Computed values

Q: What does r2SCAN+rVV10 give for C12H10Br2O3 [P-1]?
A: The average C Bader charge is 0.24 e, the average H Bader charge is 0.08 e, the average O Bader charge is -1.15 e and the average Br Bader charge is -0.09 e.

Task: estimate the r²SCAN result for CuZn13 [C2/m].
Answer: bare Drude plasma energy 6.58 eV, minimum unscreened plasma energy over polarizations 6.02 eV, energy of the lowest plasmon mode 12.41 eV, Q_LSP (−ε′/ε″) at 633 nm 0.90, solar-weighted absorptance of an optically thick sample 20 % and T_vis of a 10 nm film 9 %